Formula & Symmetry & Case & Functional & Remark & Vacuum work function [eV] \\
\hline
monoclinic Ag2Zn3Ga2 & #12 & (001) surface, 19.6 Å thick film & DFT-PBEsol & - & 4.39 \\
rhombohedral Ta2RuNiSi2 & #160 & (11-20) surface, 10.2 Å thick film & DFT-PBEsol & - & 4.40 \\
cubic Pd2P & #225 & (111) surface, 9.8 Å thick film & DFT-PBEsol & - & 4.41 \\
tetragonal Sc5RhGa4 & #123 & (110) surface, 9.3 Å thick film & DFT-r2SCAN & - & 3.81 \\
rhombohedral AgSn2Sb & #166 & (11-20) surface, 6.3 Å thick film & DFT (LDA) & doubtful: the cell's symmetry or starting geometry may have kept it from a lower structure & 4.45 \\
tetragonal Y5CuGa4 & #123 & (101) surface, 10.2 Å thick film & HISS & - & 3.72 \\
Hf3RhCu2 & - & (110) surface slab, approx. thickness: 9 Å, orientation: {110} (parent cubic basis), substitution: Au for outermost Cu & rev-vdW-DF2 & - & 4.35 \\
Sr3CaZn2 & P4mm & (110) surface, 10.9 Å film & r2SCAN+SOC & - & 2.75 \\
orthorhombic SrMg2In6 & #71 & (100) surface, 6.7 Å thick film & r2SCAN+SOC & doubtful: the cells may differ in a second way, such as a distortion that only some of them made, so their differences needn't come from the stated change & 3.63 \\
AuCu3-type UAl3 & - & (111) surface, 4.9 Å thick film & DFT-r2SCAN & not the ground state & 3.61 \\
hexagonal Ti6CuGa2 & #189 & (10-10) surface, 18.8 Å thick film & DFT-PBEsol & - & 4.20 \\
tetragonal TaV2Co5 & #139 & (100) surface, 3.6 Å thick film & DFT-PBEsol & - & 4.48 \\